First-principles data

formula & system & method & remark & result \\
\hline
an extra Br atom in amorphous Ti35Si22N43 & mean over cells, without zero-point energy & r2SCAN & not checked against measurements; a site's energy may be too low, if the glass itself settled; a most stable site has a host atom moved to another place, and a lower one may have been missed; the glass itself settled at a site, which makes this unsure; a learned potential made the glass & incorporation energy per atom at the most stable site (Br2 gas reference) -1.03 eV \\
excess oxygen atom in a-Mo36Si18N46 & in one cell, at the most stable site, with nearby atoms Si 1.65, Mo 2.03, Mo 2.08 Å away, without zero-point energy & RPBE on rescaled r2SCAN geometries & not checked against measurements; a learned potential made the glass & solution energy E_sol at the lowest-energy site (per atom, referenced to triplet O2 gas) -2.68 eV \\
excess sulfur atom in a-TaN & mean of the supercells, without zero-point correction & r2SCAN & not checked against measurements; the glass itself settled at a site, which makes this unsure; a most stable site has a host atom moved to another place, and a lower one may have been missed; a cell of the glass isn't fully settled; a learned potential made the glass & solution energy E_sol at the lowest-energy site (per atom, referenced to triplet S2 gas) -1.79 eV \\